Simulation summary

| crystal | case | theory | remark | result |
|---|---|---|---|---|
| α-cristobalite SiO2(101) slab bearing 4.9 single silanols (≡Si-OH) per square nanometer of surface | band of the Si-O stretch of O bonded to Hf and Si (mixed with the Hf-O stretch of O bonded to Hf and Si; one mode per cell) at the reacting site after the step O-Hf(NEtMe)(OH)2* + H2O → O-Hf(OH)3* + HNEtMe (earlier: Hf(NEtMe)4 binds at O-H and loses NEtMe as HNEtMe, then H2O replaces the grafted group's NEtMe with OH, releasing HNEtMe (twice)), 1.6 nm² cell | PBEsol | not checked against measurements; the product may have lower forms; rough, from few k-points | infrared intensity (per cell, summed over both in-plane directions) 110 km/mol |
| grain boundary diffusion of Pd along the Σ5 (310)[001] symmetric tilt grain boundary in fcc Rh | - | RPBE | the same calculation in r2SCAN missed its lab check; may depend on the cell's width | migration barrier of the Pd interstitial or interstitialcy (along [001]) 0.57 eV; migration barrier of the Pd interstitial or interstitialcy (along [1-30]) 0.67 eV |